Calculated properties

We ran r2SCAN on cubic Laves phase HfFe₂ and found that its lattice constant a is 7.029 Å. Experimentally, it has a = 7.028 Å (C15, 298 K).

When the (010) ordered Sr₀.₂Ca₀.₈O surface (C2/m) (5.1 Å thick) is calculated with SevenNet-0 (machine-learned potential), the surface energy is 1.5 J/m2.